Calculated properties

| crystal | system | theory | remark | initial-state contribution to the O 1s binding energy shift from the average over O atoms in the defect-free film [eV] | initial-state O 1s core-level binding energy shift relative to the same atom in the defect-free structure [eV] |
|---|---|---|---|---|---|
| amorphous In-Ga-Zn oxide (In:Ga:Zn = 1:4:1) | O atom (bonded to 3 Ga; 2.69 Å from the defect) at an O vacancy (charge 0; the missing O was bonded to 3 Ga; nearest metals Ga at 1.4 Å, Ga at 1.6 Å, Ga at 2.1 Å, Ga at 2.8 Å and Ga at 3.4 Å) | DFT (r2SCAN) | not checked against measurements; a learned potential made the glass; with the core hole its sign may differ | 0.68 | 0.17 |